DFT results

* O interstitial near the interface of SiO₂ on the (0001) and (000-1) faces of 4H-SiC, model 3, 4.6 Å into the 4H-SiC from interface 1, the Si face, (0001), of 4H-SiC against SiO2, bonded to 1 C + 1 Si at charge 0, bonded to 3 Si at charge -2: HSE06 hybrid DFT (remark: one site in one model; a metastable level; this method missed its lab check; includes rebonding) vertical level above valence band of 4H-SiC (charge -2 to -1) 0.72 eV, relaxation energy after the vertical transition (charge -2 to -1) 1.42 eV, mass-weighted displacement ΔQ between the charge states (-1/-2) 7.5 amu^½ Å